formula & system & functional & remark & result \\
\hline
an isolated pair of neutral Se and Tl atoms & lowest electronic state found, relative to the separate atoms & scalar-relativistic PBE0 & not checked against measurements; lacks spin-orbit coupling, which matters here & two-body interaction energy at 1.1 Å separation 146.2 eV; two-body interaction energy at 1.2 Å separation 93.03 eV; two-body interaction energy at 1.3 Å separation 59.62 eV; two-body interaction energy at 1.4 Å separation 38.11 eV; two-body interaction energy at 1.5 Å separation 23.99 eV; two-body interaction energy at 1.6 Å separation 14.61 eV \\
single gas-phase pair of neutral Na and Ru atoms & pair energy minus the sum of the isolated-atom energies, lowest state found & scalar-relativistic Hartree-Fock & not checked against measurements & two-body interaction energy at 0.2 Å separation 9036.2 eV; two-body interaction energy at 0.25 Å separation 5563.0 eV; two-body interaction energy at 0.3 Å separation 3624.3 eV; two-body interaction energy at 0.35 Å separation 2491.3 eV; two-body interaction energy at 0.4 Å separation 1788.9 eV; two-body interaction energy at 0.45 Å separation 1312.0 eV \\
single gas-phase pair of neutral Te and Ir atoms & pair energy minus the sum of the isolated-atom energies, lowest state found & scalar-relativistic PBE0 & not checked against measurements & two-body interaction energy at 0.9 Å separation 503.1 eV; two-body interaction energy at 1 Å separation 318.6 eV; two-body interaction energy at 1.1 Å separation 204.2 eV \\
an isolated pair of neutral Zr and Hg atoms & lowest electronic state found, relative to the separate atoms & scalar-relativistic r2SCAN & not checked against measurements & two-body interaction energy at 0.8 Å separation 707.1 eV; two-body interaction energy at 0.9 Å separation 430.5 eV; two-body interaction energy at 1 Å separation 268.7 eV \\